DFT results

r2SCAN meta-GGA predicts that an In atom (bonded to 6 O; 2.69 Å from the defect) at interstitial H (charge -1; as a hydroxyl; nearest metals Zn at 2.5 Å, In at 2.7 Å, Ga at 2.9 Å, In at 3.0 Å and In at 3.0 Å) in amorphous InGaZnO₄ generated with a cooling rate of 270 K/ps (remark: such values missed their lab check, which had only other elements; a learned potential made the glass; it may ionize in a larger cell; metals trap two of the electrons, and in HSE06 such forms are almost never as stable as charge +1) has a nuclear quadrupole interaction constant C_Q(¹¹⁵In) of 98 MHz and an electric field gradient asymmetry parameter of 0.48. r2SCAN+rVV10 predicts that the reaction Br* + H* → HBr (ligand's removal by adsorbed hydrogen; following HBr → Br* + H*) on bare W(110) (1.13 nm² cell) (remark: not checked against measurements) has an overall reaction energy, products separated of 3.29 eV. scalar-relativistic r2SCAN gives an isolated pair of neutral As and Sr atoms (lowest electronic state found, positive if the Sr end is positive) a μ at 1.3 Å separation of 0.99 D, a μ at 1.4 Å separation of 1.08 D, a μ at 1.5 Å separation of 0.89 D, a μ at 1.6 Å separation of 0.19 D, a μ at 1.8 Å separation of 3.23 D and a μ at 2 Å separation of 6.08 D. r2SCAN+rVV10//rev-vdW-DF2 predicts that CH₃Br(a) → CH₃(a) + Br(a) on the Mo(110) facet (remark: the same calculation in rev-vdW-DF2 missed its lab check) has an intrinsic activation energy of the surface step, from the adsorbed reactant of 0.38 eV and an E_TS relative to the gas-phase reactant of -0.64 eV. rev-vdW-DF2 gives the reaction Zr(CH3)(Cp)* → Zr(CH3)* + (Cp)* on Si-terminated ZrSi2(021) (axes c < a < b) (remark: this method missed its lab check) an intrinsic activation energy of the surface step, from the adsorbed reactant of 2.14 eV. LAK on r2SCAN geometries gives an In atom (bonded to 4 O; 2.52 Å from the defect) at interstitial H (charge -1; as H on metal; nearest metals Ga at 1.6 Å, In at 2.5 Å, Zn at 3.3 Å, Zn at 3.3 Å and In at 3.3 Å) in amorphous In-Ga-Zn-O (In:Ga:Zn = 2:2:1) (remark: such values missed their lab check, which had only other elements; a learned potential made the glass; usually not the lowest form at this charge; the sign means little, as η is near 1) a nuclear quadrupole interaction constant C_Q(¹¹⁵In) of -231 MHz. r2SCAN-D4//ωB97X-D3(BJ) gives the gas-phase dissociative ionization e⁻ + BClI → BI + Cl⁺ + 2 e⁻ (remark: not checked against measurements) a thermodynamic threshold (T = 0 K) of 17.13 eV. rev-vdW-DF2 predicts that Si substituting for one Ni atom at a depth of 5.0 Å in Ni/Si-terminated NiSi(010) (cell edges b₀ < a₀ < c₀) has a Δz of Si from the topmost clean-surface atoms (positive outward) of -4.92 Å, an off-site displacement of Si of 0.07 Å, a Si-to-nearest-Si distance of 2.43 Å, a shortest Si–Ni distance of 2.56 Å, a Bader effective charge of Si of 0.12 e and a maximum host-atom displacement of 0.20 Å. rev-vdW-DF2//r2SCAN+rVV10 gives the reaction HF(g) → HF(surface, split or whole) on initially bare (100)-oriented MgO after a surface uptake of 11.4 × 10¹⁴ HF/cm² (periodic surface cell, 1.41 nm² in area) (remark: not checked against measurements; a rebuilt layer, which a real surface needn't reach) a coverage-averaged reaction energy, 0 → this coverage of -1.58 eV and an interval-averaged reaction energy (coverage from 8.5/nm² to the current coverage) of -1.30 eV. GGA-PBEsol predicts that perovskite SrZrO3 ((111) film at 0% biaxial strain, space group Pnma) (remark: not checked against measurements) has a strain energy relative to the unstrained cell of 0.7 meV per formula unit and a ⟨σ_∥⟩ (tension positive) of 0.5 GPa. ωB97M-V/C-PCM//B3LYP-D4 with no outer waters gives the aqueous ligand exchange [VO(H₂O)₅]²⁺ + Cl⁻ → [VOCl(H₂O)₄]⁺ + H₂O (remark: the same calculation in ωB97M-V/SMD missed its lab check) a log10 of the complex formation constant at 25 °C of 10.0. r2SCAN meta-GGA gives Si DB with Si_2O backbonding near the HfO₂/Si(001) interface (0.4 Å into the Si from interface 1, the upper (001) face of Si against HfO2, total charge 0, reaction: Si• + HF → Si-F + H) (remark: one path at one site in one model; the released atom ends up bonded, not free; an end point may not be fully relaxed; more than one step, with one saddle converged; the reactants have a lower arrangement; not checked against measurements) a forward energy barrier of 0.24 eV. transition-state theory on optB88-vdW//r2SCAN+rVV10 gives the reaction O-H* + Mo(MeCp)(CO)2(NO) → O-Mo(CO)2(NO)* + MeCpH (Mo(MeCp)(CO)2(NO) = dicarbonyl(methylcyclopentadienyl)(nitrosyl)molybdenum) at a full inhibitor layer of aniline (bound by aniline + OH* → C6H6N* + H2O; 4.5 per nm²), less one molecule per cell, on a-Al₂O₃ slab with 7.2 surface OH per nm² (1.11 nm² periodic slab, gas held at 10 Pa) (remark: not checked against measurements; from a constrained structure, not a true saddle; one patch of a glass that a learned potential made; the final products' energy is unknown; the slab has a lower form; with estimated vibrations) a log10 of the net rate per site in s⁻¹ at 150 °C, ignoring competing reactions of -51.3, a log10 of the net rate per site in s⁻¹ at 250 °C, ignoring competing reactions of -42.0 and a log10 of the net rate per site in s⁻¹ at 350 °C, ignoring competing reactions of -35.6. r2SCAN+rVV10 gives an O atom (bonded to C and Si, and to Ir of the surface) of intact adsorbed SiMe3(OMe) on clean Ir(111) surface (surface concentration Γ = 0.98 nm⁻²) an interatomic distance between bonded O and C atoms of 1.43 Å, an interatomic distance between bonded O and Si atoms of 1.70 Å, an O(adsorbate)-Ir(surface) bond distance of 2.38 Å and a height z (z = 0 at the top heavy atom of the adsorbate-free surface) of 2.4 Å. PBE0-D3(BJ) predicts that gaseous Ti(C5Me5)(OH)3 has a min. d(Ti-C) (central atom–ligand) of 2.353 Å, a maximum centre–ligand Ti–C bond distance of 2.373 Å, a min. d(Ti-O) (central atom–ligand) of 1.819 Å, a maximum centre–ligand Ti–O bond distance of 1.854 Å, an IAO atomic charge at the Ti centre of 1.47 e and a central-atom Ti charge from Bader charge analysis of 2.19 e. r2SCAN meta-GGA predicts that 3C-SiC:Ga (F-43m, 0.926% of Si sites, [Ga] = 4.5×10²⁰ cm⁻³) (host at its undoped r2SCAN lattice constants, with an ordered array of neutral impurities) (remark: not checked against measurements) has a change in the hole Fermi energy due to spin-orbit coupling (measured down from the valence band edge, rigid-band undoped host, same hole count) of 0.004 eV.